Computed values

RPBE + transition-state theory with r2SCAN vibrations run on tetragonal CuAl2 (I4/mcm, tetragonal), substitutional Al on the Cu sublattice paired with a single Cu vacancy (remark: the same calculation in r2SCAN missed its lab check on diffusion in compounds) finished: log10 of the defect's own diffusion coefficient in cm²/s at 300 °C (in the basal plane) = -13.1
RPBE + transition-state theory with r2SCAN vibrations run on single Si adatom on the Os/Si-terminated surface of the CsCl-type OsSi(110) slab, ideal cut (remark: the same calculation in r2SCAN missed its lab check on pure metals' adatoms; this ideal face wouldn't be stable in equilibrium) finished: log10 of the defect's own diffusion coefficient in cm²/s at 300 °C (along [001]) = -8.4